First-principles data

With r2SCAN+rVV10, we obtain for P-3m1 HfTe2(0001) deposited on Fm-3m Cu(111) an interfacial work of separation of 1.04 J m-2, a shortest interfacial contact distance of 2.55 angstrom and a work function of HfTe2 minus that of Cu of -0.169 eV.
With r2SCAN+rVV10 with HSE06 band edges, we obtain for a Pnma TiSi(001) contact on F-43m GaP(110) (remark: this method failed a lab check: a barrier's change between two metals on one substrate) an n-type barrier height of 1.28 eV and a p-type barrier height of 0.935 eV.